Simulation summary

Crystal & System & Functional & Remark & Reaction energy from the separated reactants to the separated products [eV] \\
\hline
amorphous HfO$_2$ with 6.7×10¹⁴ OH/cm² & reaction [C4H9S]* + LaCp3 → C5H5* + [C4H9S]La(C5H5)2 (LaCp3 = tris(cyclopentadienyl)lanthanum) at a full inhibitor layer of butanethiol (bound by BuSH + OH* → C4H9S* + H2O; 3.3 per nm²), less one molecule per cell,, 1.19 nm² cell & rev-vdW-DF2//r²SCAN+rVV10 & not checked against measurements; one patch of a glass that a learned potential made & 1.95 \\